Compound	System	Theory	Remark	Result
AlSb (F-43m) with 6.25% of the Sb atoms replaced by Ge (1.1×10²¹ cm⁻³)	periodic array of neutral dopants, at the undoped r2SCAN+rVV10 lattice, no spin-orbit coupling	LAK on r2SCAN geometries	not checked against measurements	L-valley energy relative to the conduction band minimum in the undoped host 0.216 eV; change with doping in the height of the L valley above the conduction band edge -0.016 eV; conduction valley offset ΔEΓ from the band edge (undoped host) 0.705 eV; doping-induced shift of the Γ valley relative to the conduction band edge -0.056 eV
ZnTe:Br (F-43m, N_Br = 5.6×10²⁰ cm⁻³, 3.12% of Te sites)	periodic array of neutral dopants, at the undoped r2SCAN+rVV10 lattice, no spin-orbit coupling	HSE06 on r2SCAN geometries	not checked against measurements	L-valley energy relative to the conduction band minimum in the undoped host 0.396 eV; change with doping in the height of the L valley above the conduction band edge 0.193 eV
SiGe (F-43m) with 6.25% of the Ge atoms replaced by Se (1.5×10²¹ cm⁻³)	ordered alloy, periodic array of neutral dopants, at the undoped r2SCAN lattice, no spin-orbit coupling	HSE06 on r2SCAN geometries	not checked against measurements; its carriers are neither clearly free nor bound	L-valley energy relative to the conduction band minimum in the undoped host 0.426 eV
GaSb (F-43m) with 6.25% of the Sb atoms replaced by Te (1.1×10²¹ cm⁻³)	periodic array of neutral dopants, at the undoped r2SCAN+rVV10 lattice, no spin-orbit coupling	HSE06 on r2SCAN geometries	not checked against measurements	L-valley energy relative to the conduction band minimum in the undoped host 0.178 eV; change with doping in the height of the L valley above the conduction band edge 0.054 eV; energy of the Δ valley (0.81 of the way from Γ to X) above the conduction band minimum in the undoped host 0.527 eV; energy shift upon doping of the conduction valley at 0.81 of the Γ–X distance, measured from the band edge 0.064 eV
SiGe (F-43m) with 6.25% of the Ge atoms replaced by Mg (1.5×10²¹ cm⁻³)	ordered alloy, periodic array of neutral dopants, at the undoped r2SCAN lattice, no spin-orbit coupling	r2SCAN meta-GGA	not checked against measurements	L-valley energy relative to the conduction band minimum in the undoped host 0.421 eV
GaSb (F-43m) with S on 3.12% of the Sb sites (5.5×10²⁰ cm⁻³)	periodic array of neutral dopants, at the undoped r2SCAN+rVV10 lattice, no spin-orbit coupling	LAK on r2SCAN geometries	not checked against measurements	L-valley energy relative to the conduction band minimum in the undoped host 0.126 eV; change with doping in the height of the L valley above the conduction band edge 0.084 eV; energy of the Δ valley (0.81 of the way from Γ to X) above the conduction band minimum in the undoped host 0.455 eV; energy shift upon doping of the conduction valley at 0.81 of the Γ–X distance, measured from the band edge 0.151 eV
GaAs (F-43m) with Sn on 3.12% of the As sites (6.9×10²⁰ cm⁻³)	periodic array of neutral dopants, at the undoped r2SCAN lattice, no spin-orbit coupling	r2SCAN meta-GGA	not checked against measurements	L-valley energy relative to the conduction band minimum in the undoped host 0.409 eV; change with doping in the height of the L valley above the conduction band edge -0.010 eV
GaSb (F-43m) with 6.25% of the Ga atoms replaced by Be (1.1×10²¹ cm⁻³)	periodic array of neutral dopants, at the undoped r2SCAN+rVV10 lattice, no spin-orbit coupling	TASK on r2SCAN geometries	not checked against measurements	L-valley energy relative to the conduction band minimum in the undoped host 0.225 eV; change with doping in the height of the L valley above the conduction band edge -0.084 eV; energy of the Δ valley (0.81 of the way from Γ to X) above the conduction band minimum in the undoped host 0.683 eV; energy shift upon doping of the conduction valley at 0.81 of the Γ–X distance, measured from the band edge -0.130 eV